* zinc-blende BN, V(B)-mediated Ti(B) diffusion, path: the lowest for long-range travel, charge -2: hybrid DFT (HSE06) (remark: not checked against measurements) migration barrier 5.05 eV, migration volume (positive if pressure raises the barrier) 0.7 Å³, rate of change of the diffusion barrier with equibiaxial tensile strain in the (001) plane, lowest value over orientations -144 meV/%, dE_m/dε for in-plane biaxial strain, (001) plane (ε > 0 in tension, max. over orientations) 195 meV/%, lowest (signed) strain coefficient of the migration energy among orientations, under uniaxial tension along [110] -197 meV/%, upper limit over orientations of the slope of hopping barrier versus tensile strain, uniaxial loading along [110] 199 meV/%
* hexagonal GeO2, diffusion of interstitial Mo, path: the lowest for long-range travel along one line, charge +2: DFT (r2SCAN) (remark: not checked against measurements) migration barrier 1.27 eV